Calculated properties

Within HSE06, I substituting for Se in Zn3SSeTe (Imm2) (1 in 5) (remark: doubtful: it includes the strain energy of another functional's geometry) is found to have a substitution energy E_sub of 2.32 eV.
the (010) monoclinic N3Ti2V surface (#11) (d_slab = 4.4 Å) was studied in PET-OMAD-S (machine-learned potential), where its surface formation energy equals 2.86 J m⁻².